DFT results

CCSD(T)//ωB97X-D3(BJ) run on the gas-phase dissociation FeF(CO)2 → Fe(CO)2 + F (remark: not checked against measurements; a ground state's spin is unsure; spin-contaminated) finished: bond dissociation energy at 0 K = 4.90 eV
r²SCAN run on aluminum arsenide, germanium at the aluminum position, defect charge of +1 finished: distance of the germanium atom from its nominal lattice position = 0.00 angstrom
HSE run on hexagonal La2O3 (P-3m1), vacancy of O next to a vacancy of O, charge -3, spin 3/2, on the O site with 4 La at a mean 2.39 Å and the O site with 4 La at a mean 2.39 Å, about C2h symmetry, nucleus: La with 5 O at 2.40 to 2.90 Å, with the most spin, mean of 2 alike (remark: hardly checked against measurements for such a metal; the ground state is unsure; the orbital term is left out, and may be large; the isotropic part lacks core polarization) finished: ¹³⁹La isotropic hyperfine coupling constant = 135 MHz, axial component T of the ¹³⁹La A-tensor (A∥ = a_iso + 2T) = 5.64 MHz
LDA run on wurtzite Al0.75Sc0.25N with Si on 8.33% of the cation sites and C on 8.33% of the anion sites, stress-free, one quasi-random Al32Sc12Si4C4N44 cell finished: open-circuit longitudinal sound velocity along the c axis = 9.12 km/s
HSE run on rhombohedral germanium monotelluride, niobium at the germanium position, atoms exchanged with reservoirs of the pure elements (remark: a hybrid suits this metal reservoir poorly; not checked against measurements) finished: formation energy with the Fermi level at midgap = 0.10 eV, energetically most favorable charge state, Fermi level halfway between VBM and CBM = 0.00 e, E_f(q = +1, E_F = E_VBM) = -0.07 eV, E_f(q = 0, E_F = E_VBM) = 0.10 eV
ωB97M-V without VV10//ωB97X-D3(BJ) run on gaseous AlMe2(O2CH), name: (formato)dimethylaluminium (remark: not checked against measurements) finished: mean static electronic polarizability ⟨α⟩ = 9.82 Å3
r²SCAN run on Sn-doped tetragonal HfO2 (P42/nmc) with 6.25% of the cation sites substituted, in-plane cell vectors of the polar phase's (111) plane scaled by -2% biaxial strain, own orientation of lowest energy, one special quasi-random Hf30Sn2O64 cell (remark: not checked against measurements; the tetragonal cell is distorted, and is tetragonal only on average) finished: mean optical dielectric constant = 4.59
rev-vdW-DF2 run on CH3C* on Ru(10-15), slab area 1.35 × 10⁻¹⁴ cm² per cell finished: E_f per adsorbate at 0.7 nm⁻² (average, referenced to CH4(g) and H2(g)) = 0.95 eV, E_f per adsorbate at 3.0 nm⁻² (average, referenced to CH4(g) and H2(g)) = 0.85 eV, E_f per adsorbate at 4.4 nm⁻² (average, referenced to CH4(g) and H2(g)) = 0.89 eV, E_f per adsorbate at 5.9 nm⁻² (average, referenced to CH4(g) and H2(g)) = 0.99 eV, E_f per adsorbate at 7.4 nm⁻² (average, referenced to CH4(g) and H2(g)) = 1.12 eV, E_f per adsorbate at 8.9 nm⁻² (average, referenced to CH4(g) and H2(g)) = 1.24 eV
r²SCAN run on gallium(III) arsenide (F-43m), constant hydrostatic P = 8 GPa, tension ∥ [100], other σ_ij relaxed, σ and ε referenced to the state under P alone finished: strain enthalpy at 1% tensile strain = 0.6 meV per atom, strain enthalpy at 2.5% tensile strain = 3.8 meV per atom, strain enthalpy at 5% tensile strain = 15.6 meV per atom, strain enthalpy at 7.5% tensile strain = 35.6 meV per atom, strain enthalpy at 10% tensile strain = 64.1 meV per atom, strain enthalpy at 12.5% tensile strain = 101.1 meV per atom
transition-state theory on r2SCAN-D4//PBE0-D3(BJ) run on gas-phase reaction SiF3(NiPr2) → SiHF3 + iPrN=CMe2 (remark: not checked against measurements) finished: log10 of the first-order rate coefficient at the high-pressure limit, in s⁻¹, at 200 °C = -15.7, log10 of the first-order rate coefficient at the high-pressure limit, in s⁻¹, at 300 °C = -10.6, log10 of the first-order rate coefficient at the high-pressure limit, in s⁻¹, at 400 °C = -7.1
ωB97M-V//ωB97X-D3(BJ) run on gaseous SiHFBr, name: bromofluorosilyl radical (remark: not checked against measurements) finished: vertical ionization potential = 8.96 eV, vertical electron affinity = 1.45 eV, electron affinity (adiabatic) = 2.30 eV, anion vertical electron detachment energy (VEDE) = 2.94 eV
GGA-PBEsol run on aminated monoclinic HfO2(001), with 3.8 bridging NH2 and 3.8 bridging OH per nm², band of the scissor of NH2 bonded to two Hf (4 modes per cell), 1.1 nm² cell (remark: not checked against measurements) finished: IR intensity per cell with the field normal to the surface = 91 km/mol
GGA-PBEsol run on diffusion of the interstitial H along the Σ5 (310)[001] symmetric tilt grain boundary in rock-salt TiN (remark: not checked against measurements) finished: defect segregation energy, E_seg, from the TiN bulk to the boundary (negative for attraction) = -2.33 eV
harmonic transition-state theory on RPBE//rev-vdW-DF2 run on AlH(N(CH3)3)* → AlH* + N(CH3)3* on the Pt(111) surface finished: lg(k_rev/s⁻¹) at 300 °C, site-normalised, unit coverages = 11.4
RPBE//rev-vdW-DF2 run on an adlayer of Cp on Si-terminated C54-TiSi2(111), 1.82 nm² cell (remark: not checked against measurements; a forced packing, past saturation) finished: E_f per adsorbate at 6.6 nm⁻² (average, referenced to CH4(g) and H2(g)) = 8.78 eV
r²SCAN run on samarium-doped tetragonal Hf0.5Zr0.5O2 (space group P42/nmc) with Sm on 12.5% of its cation sites and compensating vacancies on 3.12% of its O sites, zero pressure, one Hf14Zr14Sm4O62 SQS (remark: the same calculation in r2SCAN+rVV10 missed its lab check; the polar phase is strongly distorted; the tetragonal cell is distorted, and is tetragonal only on average; nearer to cubic than to tetragonal) finished: energy above the polar orthorhombic phase (Pca2_1) = -22.4 meV per formula unit
ωB97X-D3(BJ) run on transition state of the gas-phase protolysis Ru(C2H5)Cp(CO)2 + HN(CH3)2 → Ru(N(CH3)2)Cp(CO)2 + C2H6, singlet-state reaction finished: magnitude of the imaginary wavenumber = 1476 cm-1, Ru–H bond length (additional bond between the reactants) = 2.00 angstrom, Mayer bond order (MBO) of the additional Ru–H bond linking the reactants = 0.15, net Hirshfeld charge on the first reactant moiety = 0.00 e
ωB97M-V//r2SCAN+rVV10 run on dried amorphous SiO2 with 1.4 × 10¹⁴ free OH/cm² and strained, exposed surface Si, inhibitor layer of butanethiol (bound by BuSH → C4H9S* + H*, opening a bond of the surface), 1.45 nm² of surface per supercell (remark: r2SCAN+rVV10 missed its lab check on layers' densities and losses; one more molecule would fit; one patch of a glass that a learned potential made; sensitive to the site; the slab has a lower form) finished: saturation uptake per unit area, until sites run out or further molecules gain over 1.3 eV less than the first = 0.7 molecules per nm²
HSE06 on HSE06+D3(BJ) geometries run on amorphous SiO2 on single-layer MoS2, Si atom (bonded to 4 O at 1.60 to 1.69 Å; 1.7 Å from the defect's centre; 1.8 Å into the amorphous SiO2 from the interface) at an O dangling bond (backed by one Si) (charge +1; 0.3 Å into the amorphous SiO2 from the interface) in a stack (remark: one small model of the interface; atoms move off their sites) finished: IAO-derived net atomic charge q(Si) in the ground state = 1.84 e
ωB97M-V//ωB97X-D3(BJ) run on gaseous GaCl3(C2H4), name: trichloro(ethylene)gallium finished: C 2p contribution to the orbital occupied by the extra electron at the optimized anion geometry = 80 %, Cl 3p contribution to the orbital occupied by the extra electron at the optimized anion geometry = 7 %, Ga 4s contribution to the orbital occupied by the extra electron at the optimized anion geometry = 5 %, RMS radius of the excess-electron orbital in the relaxed anion = 1.9 angstrom
r2SCAN on r2SCAN+rVV10 geometries run on F-terminated Si(100)-(2×1) (one F per dimer atom), surface F atom (bonded to Si, and to Al of the adsorbate; level with the adsorbate-free surface's top heavy atom) beside reacted AlMe2Cl (split into CH3AlClF (with F from the slab, on F) and CH3 (on Si)), adsorbate coverage of 0.85 per nm² (remark: other products may be lower) finished: ground-state partial charge on F from Bader analysis = -0.91 e, Bader atomic charge q(F) in the core-hole final state, hole charge counted = -0.12 e
HSE run on Al2O3 on the As-terminated In0.5Ga0.5As(001) surface, O atom (bonded to 3 Al at 1.76 to 1.88 Å; 4.9 Å into the amorphous Al2O3 from the interface) in a stack (remark: one small model of the interface; the alloy is an ordered stand-in) finished: IAO-derived net atomic charge q(O) in the ground state = -0.91 e
r²SCAN run on amorphous InGaZnO4 (cooled at 3 K/ps), Ga atom (bonded to 4 O; 3.95 Å from the defect) at an O vacancy holding one H (charge -1; as H on metal; the missing O was bonded to 2 Ga and 1 Zn; nearest metals Zn at 1.4 Å, Ga at 1.4 Å, Ga at 2.0 Å, Zn at 3.4 Å and Zn at 3.7 Å) (remark: not checked against measurements; a learned potential made the glass; it may ionize in a larger cell; metals trap two of the electrons, and in HSE06 such forms are almost never as stable as charge +1; without the cell's charged background, about 0.2 eV higher per unit of positive charge; with the core hole its sign may differ) finished: initial-state contribution to the Ga 1s binding energy shift from the average over Ga atoms in the defect-free film = 0.01 eV, initial-state contribution to the Ga 1s binding energy shift, referenced to the same atom with no defect present = 0.12 eV
PBE0-D3(BJ)/SMD//B3LYP-D4 with 12 explicit outer waters run on the aqueous equilibrium [Co(OH)3(H2O)3] ⇌ [Co(OH)4(H2O)2]⁻ + H⁺ (remark: the same calculation in ωB97M-V/SMD missed its lab check; the method's mean absolute error on like measurements is 2.2 log units) finished: acid dissociation exponent at 25 °C = 7.1
scalar-relativistic LDA run on O–Rh pair (neutral atoms, isolated), lowest state found, E(AB) − E(A) − E(B) (remark: not checked against measurements) finished: pair potential V(r) at r = 1 Å = 34.00 eV, pair potential V(r) at r = 1.1 Å = 16.82 eV, pair potential V(r) at r = 1.2 Å = 6.433 eV, pair potential V(r) at r = 1.3 Å = -0.020 eV, pair potential V(r) at r = 1.4 Å = -3.711 eV, pair potential V(r) at r = 1.5 Å = -5.632 eV
PW6B95-D3(BJ)//ωB97X-D3(BJ) run on the gas-phase silylation Ru(EtCp)2 + SiH4 → Ru(EtCp)(SiH3) + EtCpH, EtCpH: 1-ethylcyclopentadiene (remark: not checked against measurements) finished: TS enthalpy at 298 K relative to separated reactants (singlet pathway, step 2 of 2) = 151.9 kJ/mol
ωB97M-V//ωB97X-D3(BJ) run on gas-phase dissociation dmbd⁺ → CH3CCH2⁺ + CH3CCH2, parent molecule: 2,3-dimethyl-1,3-butadiene (remark: not checked against measurements) finished: 0 K dissociation energy = 3.58 eV
CCSD(T)//ωB97X-D3(BJ) run on the gas-phase ligand exchange ScCl3 + SiH2Cl2 → ScHCl2 + SiHCl3 (remark: not checked against measurements) finished: enthalpy of reaction at 298 K = 132.1 kJ/mol
transition-state theory on PBE0-D3(BJ) run on gas-phase reaction Ge(dmap)2 + H2O → Ge(OH)(dmap) + Hdmap, dmap: 1-dimethylamino-2-propoxo (remark: not checked against measurements; the barrier from the reactants' complex may be much higher) finished: log10(k′/s⁻¹), with k′ the pseudo-first-order rate constant at 100 Pa co-reactant and 200 °C = -3.1, log10(k′/s⁻¹), with k′ the pseudo-first-order rate constant at 100 Pa co-reactant and 300 °C = -2.2, log10(k′/s⁻¹), with k′ the pseudo-first-order rate constant at 100 Pa co-reactant and 400 °C = -1.6
r2SCAN+rVV10 run on single Mo adatom on Mo(110) with 25% of the surface-layer atoms replaced by Mg (remark: this method missed its lab check on metal adatoms; the added element's arrangement is assumed) finished: adatom adsorption energy, E_ads = E(slab+atom) − E(slab) − E(atom) = -4.949 eV
GGA-PBEsol run on adsorbed rhodium cluster of 3 atoms on the clean Ta-terminated θ-TaN(0001) surface, most stable flat-lying geometry finished: closest Rh···Rh contact within the cluster = 2.89 angstrom, minimum distance to surface Ta atoms = 2.46 angstrom, cluster net charge from Bader analysis = -2.30 e, sum of the Hirshfeld spin moments of the cluster atoms = 0.0 μB, cluster adhesion energy referenced to the unrelaxed gas-phase cluster in its supported shape (positive means bound) = 18.66 eV
r2SCAN + transition-state theory with a kT/h prefactor run on a Si dangling bond (backed by three N) near the interface of Si3N4 on the polar faces of Al0.25Ga0.75N, 5.1 Å into the amorphous Si3N4 from interface 2, the N face, (000-1), of Al0.25Ga0.75N against Si3N4, total charge 0, reaction: Si• + H2 → Si-H + H (remark: one path at one site in one model; not checked against measurements) finished: decadic logarithm of the forward rate constant in 1/s, corrected for zero-point energy, at 125 °C = 9.5, decadic logarithm of the forward rate constant in 1/s, corrected for zero-point energy, at 400 °C = 11.1